According to GGA-PBEsol, the band of the bend of OH bonded to Si (the lower in wavenumber of 2 such; one mode per cell) at the reacting site after the step O-H* + SiH3(NiPr2) → O-SiH3* + HNiPr2 on (101) surface of α-cristobalite SiO$_{2}$ with 4.9 Q³ silanols/nm² (A$_{cell}$ = 1.6 nm²) (remark: not checked against measurements; the product may have lower forms; less sure, as it couples to atoms that were held) has a per-cell infrared absorption intensity for light polarized normal to the surface of 4.0 km/mol.

According to rev-vdW-DF2, the band of the antisymmetric N-C stretch of CH3 bonded to N (mixed with the rock of CH3 bonded to N; 2 modes per cell) at the reacting site after the step Si-H* + HfCp(NMe2)3 → Si-Hf(C5H5)(NMe2)2* + HNMe2 on Si(100)-(2×1), with one H on each dimer atom (1.2 nm² cell) (remark: not checked against measurements; the product may have lower forms) has a per-cell infrared absorption intensity for light polarized normal to the surface of 12 km/mol.

According to rev-vdW-DF2, the band of the Mo-O stretch of O bonded to two Al and Mo (mixed with the skeletal bend at Al bonded to six O; one mode per cell) at the reacting site after the step O-H* + MoOCl4 → O-MoOCl3* + HCl on hydroxylated (0001) surface of α-Al$_{2}$O$_{3}$ at a bridging OH coverage of 15.3 nm⁻² (A$_{cell}$ = 1.4 nm²) (remark: not checked against measurements; the product may have lower forms; less sure, as it couples to atoms that were held) has a per-cell infrared absorption intensity for light polarized normal to the surface of 100 km/mol.

At the rev-vdW-DF2 level, the band of the O-H stretch of OH bonded to Hf and Zn (one mode per cell) at the reacting site after the step O-H* + ZnEt2 → O-ZnEt* + C2H6 on hydroxyl-terminated monoclinic HfO$_{2}$(-111) with 2.3 terminal and 2.3 bridged OH per nm² (A$_{cell}$ = 1.3 nm²) (remark: not checked against measurements; the product may have lower forms) shows a per-cell infrared absorption intensity for light polarized normal to the surface of 5.9 km/mol.

At the rev-vdW-DF2 level, the band of the Ga-O stretch of OH bonded to Ga (one mode per cell) at the reacting site after the step H2O(g) → OH* + H* (at two bonded surface atoms (bare Ga and bare N)) on clean GaN(10-10) (A$_{cell}$ = 1.3 nm²) (remark: not checked against measurements; the product may have lower forms) shows a per-cell infrared absorption intensity for light polarized normal to the surface of 27 km/mol.

At the r2SCAN+rVV10 level, the band of the antisymmetric C-H stretch of CH3 bonded to Si (6 modes per cell) at the reacting site after the step N-H* + SiMe3Cl → N-SiMe3* + HCl on β-Si$_{3}$N$_{4}$(0001) with NH$_{2}$ and NH coverages of 6.0 and 6.0 nm⁻² (A$_{cell}$ = 1.5 nm²) (remark: not checked against measurements; the product may have lower forms) shows a per-cell infrared absorption intensity for light polarized normal to the surface of 36 km/mol.

According to GGA-PBEsol, the band of the wag of NH2 bonded to Al and Hf (mixed with the twist of NH2 bonded to Al and Hf; one mode per cell) at the reacting site after the step N-H* + Hf(NMe2)4 → N-Hf(NMe2)3* + HNMe2 on AlN(10-10) with NH$_{2}$ and H coadsorbed one per site on all first-layer Al and N atoms respectively (A$_{cell}$ = 0.9 nm²) (remark: not checked against measurements; the product may have lower forms) has a per-cell infrared absorption intensity for light polarized normal to the surface of 84 km/mol.

According to GGA-PBEsol, the band of the rock of CH3 bonded to Si (mixed with the antisymmetric Si-C stretch of CH3 bonded to Si; the 2nd highest in wavenumber of 3 such; 2 modes per cell) at the reacting site after the step O-H* + SiMe3(NMe2) → O-SiMe3* + HNMe2 on (2×1)-reconstructed Ge(100) surface with each dimer capped by one OH and one H and all OH on the same side of the row (A$_{cell}$ = 1.3 nm²) (remark: not checked against measurements; the product may have lower forms) has a per-cell infrared absorption intensity for light polarized normal to the surface of 1.5 km/mol.

At the GGA-PBEsol level, the band of the bend of SiH bonded to three C (mixed with the motion of the slab's own bonds; skeletal bend at C bonded to four Si; the 2nd highest in wavenumber of 3 such; 8 modes per cell) at the reacting site after the step SiH4(g) → SiH3* + H* (at two bonded surface atoms (bare Si and bare C)) on (11-20)-oriented 4H-SiC with hydrogen surface termination outside the reaction site (A$_{cell}$ = 1.1 nm²) (remark: not checked against measurements; the product may have lower forms; less sure, as it couples to atoms that were held; rough, from few k-points) shows an integrated IR absorption intensity per cell, summed over both in-plane polarisations of 3100 km/mol.